According to ωB97X-D3(BJ), gaseous Pt(CO)3(CNMe) (name: tricarbonyl(methyl isocyanide)platinum) has a Hirshfeld charge on the Pt atom of 0.11 e, a Hirshfeld charge on each carbonyl ligand of -0.08 e and a Hirshfeld charge on the methyl isocyanide ligand of 0.12 e.